La6Bi2TeSe3 (C2/m) by r2SCAN+rVV10 → La 5d partial density of states at the Fermi level per eV per La atom 0.62, La 4f partial density of states at the Fermi level per eV per La atom 0.14, Bi 6s partial density of states at the Fermi level per eV per Bi atom 0.002, Bi 6p partial density of states at the Fermi level per eV per Bi atom 0.11, Te 5s partial density of states at the Fermi level per eV per Te atom 0.002, Te 5p partial density of states at the Fermi level per eV per Te atom 0.055
MgB4O7 (Cmcm) by r²SCAN → average Bader charge of Mg 1.78 e, average Bader charge of B 2.44 e, average Bader charge of O -1.65 e